Computed values

- clean Ru(0001), TiBr4 adsorbed on a full inhibitor layer of (dimethylamino)trimethylsilane (bound by SiMe3(NMe2) → SiC5H14N* + ½ H2; 1.9 per nm²), 1.57 nm² periodic slab model: r2SCAN+rVV10 (remark: it binds more strongly between the inhibitors; the adsorbed precursor is ionized, so this holds only at about one per cell) nearest-neighbour distance from the molecule's Br to surface Ru 3.55 Å, Δz of the precursor's Ti from the undisturbed layer's top heavy atom, positive above it 1.4 Å, net QTAIM (Bader) charge of the adsorbed species -0.58 e